Calculated properties

## 2H-WSe2 (space group P63/mmc), Re on W's site next to interstitial H, 2H polytype, at the measured lattice, charge +1, C2v symmetry
PBEsol results
average H–W bond length (2 bonds of the defect H, 72-site supercell, single k-point): 1.869 Å